DFT results

We ran HISS on Ir substituting for Cu in 2H-YCuO2 [P63/mmc] (12.5% Ir) (remark: doubtful: differences from other cells or methods may come from unequal k-meshes, smearings or other settings) and found that its maximum local spin moment is 1.215 μB.
We ran HSEsol on a neutral Nb vacancy (site 5 of 5) in Nb14MoIn [P4/mmm] (32-atom cell) and found that its density of electronic states g(E) within roughly 0.4 eV on either side of the Fermi level is 0.852 states/eV per atom.
We ran r²SCAN+SOC on the neutral point defect Va_Ba in intermetallic BaAgIn6 [P4/mmm] (32-atom supercell, elemental reference states) (remark: doubtful) and found that its formation energy E_f is 3.15 eV.
When a (010) slab of ordered In0.5Al0.5Se [P-1] (15.1 Å thick film) is calculated with r2SCAN, the ionization potential is 5.22 eV.
We ran r²SCAN0 on the point defect Ti_Sc (site 3 of 5) in scandium indium gallium nitride (Sc5InGaN7) [R3m] (20% Ti-doped) (remark: doubtful) and found that its net spin magnetization integrated over the cell is 0.125 μB and its maximum local spin moment is 0.099 μB.
When intermetallic Pd8AgZn2 [Immm] is calculated with r²SCAN+SOC, the volume per atom is 15.2 A^3/atom.
We ran LDA on Ti2MoCo9 [R3m] and found that its density of electronic states g(E) within roughly 0.4 eV on either side of the Fermi level is 1.351 states/eV per atom.
When intermetallic Pd5Sn2 [Ibam] is calculated with r2SCAN, the density of electronic states g(E) within roughly 0.4 eV on either side of the Fermi level is 0.364 states/eV per atom.
We ran r2SCAN on the point defect K_Cs in ordered Cs0.5Rb0.5ZnP [P-3m1] (on 1 of 4 sublattice sites) and found that its cell parameter a is 4.086 angstrom, its cell length c is 11.13 angstrom, its average distance from the dopant site to its 18 nearest neighbors is 3.822 angstrom and its ΔV/V (per-atom volumes) is -1.415 %.
We ran r2SCAN on Ca4Zn3Cu3Al2 [Pm] and found that its formation energy from the elements is -0.26 eV per atom.
We ran PET-OMAD-S (machine-learned potential) on intermetallic TiV5 [P2/m] and found that its bulk modulus B0 is 150 GPa.
We ran r²SCAN+D4 on the point defect Sb_Se (site 2 of 5) in ordered Ga0.5Al0.5Te0.375Se0.625 [P3m1] (on 1 of 20 sublattice sites) and found that its net spin magnetization integrated over the cell is 1 μB and its maximum local spin moment is 0.181 μB.
We ran r²SCAN-L on Y4Zn2Ge2AsN7 [Cm] (close pair) (remark: doubtful: it includes the strain energy of another functional's geometry) and found that its pair interaction energy (negative = attractive) is 3.983 eV.
We ran N12-SX on a (100) slab of ordered Mg0.2Cd0.8S [I-4m2] (8.2 Å thick film) and found that its ionization potential is 6.51 eV.
When Ag3AsS4 [Pmn21] is calculated with r2SCAN, the formation energy from the elements is -0.17 eV per atom.
We ran r²SCAN+D3(BJ)-ATM on a (100) slab of lutetium copper oxide (LuCuO3) [Pnma] (12.2 Å thick film) and found that its specific surface energy is 1.38 J/m2.
When the point defect Pd_Ag (6-fold site) in intermetallic MgLaAg [P-62m] (on 1 of 9 sublattice sites) is calculated with r2SCAN, the density of electronic states g(E) within roughly 0.4 eV on either side of the Fermi level is 0.903 states/eV per atom.
We ran r2SCAN on the point defect Al_Ag in intermetallic Zr5AgSn3 [P63/mcm] (on 1 of 4 sublattice sites) and found that its density of electronic states g(E) within roughly 0.4 eV on either side of the Fermi level is 0.665 states/eV per atom.
We ran r2SCAN on the neutral point defect Pt_As in yttrium platinum arsenide (YPt5As) [P4/mmm] (28-site supercell) and found that its density of electronic states g(E) within roughly 0.4 eV on either side of the Fermi level is 0.380 states/eV per atom.
We ran PET-MAD-S 1.6 (machine-learned potential) on ordered Cd0.25Hg0.25Zn0.5Te0.75Se0.25 [Pm] and found that its volume per atom is 30.3 A^3/atom.
We ran rVV10 on Bi substituting for Ta in Ta2WVS8 [P-6m2] (1 in 6) and found that its density of electronic states g(E) within roughly 0.4 eV on either side of the Fermi level is 0.400 states/eV per atom, its spin polarization around the Fermi energy is -13.86 % and its maximum local spin moment is 0.860 μB.
We ran PBEsol on a (11-20) slab of tantalum aluminum nitride (TaAlN2) [P3m1] (7.8 Å thick film) and found that its electron work function is 3.53 eV.
We ran PBEsol on intermetallic Ca2Ir2RuAu [C2/m] and found that its bulk modulus B0 is 155 GPa.
We ran TASK on Cl substituting for O (site 2 of 2) in K3YB2O6 [Pnnm] (1 in 24) and found that its net spin magnetization integrated over the cell is 1 μB and its maximum local spin moment is 0.021 μB.
When ordered In0.25Al0.75As0.5Sb0.5 [Cmm2] is calculated with r2SCAN, the formation energy from the elements is -0.37 eV per atom.
When a (001) slab of CoTeO3 [Pnma] (10.5 Å thick film) is calculated with HISS (remark: not the ground state), the magnetization M is 0.60 μ_B/atom.
When the point defect Te_As in ordered InP0.25As0.25Sb0.5 [Amm2] (on 1 of 4 sublattice sites) is calculated with LDA (remark: doubtful), the substitution energy E_sub is 0.09 eV.
We ran PBEsol on the (101) surface of LaY4Al5 [P4/mmm] (10.6 Å film) and found that its specific surface energy is 1.43 J/m2.
We ran r2SCAN on Cu3Zn [Pm-3m] and found that its cell parameter a is 3.631 angstrom.
When a (001) slab of intermetallic CoCu2Al8 [C2/m] (14.9 Å thick film) is calculated with SevenNet-l3i5 (machine-learned potential), the specific surface energy is 1.02 J/m2.
When a (001) slab of intermetallic Sr2Bi3 [Pnna] (6.6 Å thick film) is calculated with r²SCAN+rVV10, the electron work function is 3.63 eV.
When tantalum vanadium tungsten telluride (TaV2WTe8) [Imm2] is calculated with r²SCAN+rVV10, the volume per atom is 26.3 A^3/atom.